First-principles data

Formula	Case	Method	Remark	¹¹⁵In C_Q [MHz]
amorphous InGaZnO4 of low density (5.53 g/cm³)	In atom (bonded to 5 O; to 6 O without the defect; 2.42 Å from the defect) at an O vacancy (charge 0; the missing O was bonded to 1 In, 2 Ga and 1 Zn; nearest metals Zn at 1.5 Å, Ga at 1.7 Å, Ga at 2.3 Å, In at 2.4 Å and Ga at 3.7 Å)	LAK on r2SCAN geometries	such values missed their lab check, which had only other elements; a learned potential made the glass	-238